First-principles data

InGaAl2P4 (Amm2) by GFN1-xTB (tight binding) => volume 22.7 Å³ per atom